Calculated properties

Ti2VRuN4 (P-6m2) was studied in r2SCAN+D3(BJ)-ATM, where its average DOS within approximately ±0.2 eV of the Fermi level equals 0.307 states/eV per atom.